First-principles data

| crystal | symmetry | functional | result |
|---|---|---|---|
| ZnGeBiAs (10-14) | R3m, no. 160 | r²SCAN+rVV10 | E_surf 0.35 J m⁻² |
| YAg2Zn3 | P6/mmm, no. 191 | DFT (r2SCAN) | B_0 95 GPa |
| L10 MnIr | P4/mmm, no. 123 | DFT (r2SCAN) | modulus of rigidity (G) 151 GPa; Young's modulus E 370 GPa |
| K2PbIn2O6 | C2/m, no. 12 | HSE06 with spin-orbit coupling | difference between the direct and fundamental band gaps (HSE06+SOC) 0.06 eV; HSE06 energy gap without minus with spin-orbit interaction -0.01 eV |
| CuHgInTe3 | Cm, no. 8 | r²SCAN+rVV10 | average volume per atom 31.4 Å^3/atom |
| Ce2MgSi2 | P4/mbm, no. 127 | DFT (r2SCAN) | ΔH_f -0.68 eV atom⁻¹ |
| ilmenite-type magnesium titanium trioxide | - | DFT (r2SCAN) | self-trapped hole (STH) binding energy 0.70 eV; self-trapped hole (STH) level above E_v 1.94 eV; depth of the self-trapped hole level on O 1.94 eV |
| LuTaN2 | P63/mmc, no. 194 | DFT (r2SCAN) | D_calc 13.74 g cm⁻³; energy relative to competing phases -4 meV/atom; cohesive energy (E_coh) 7.14 eV atom⁻¹ |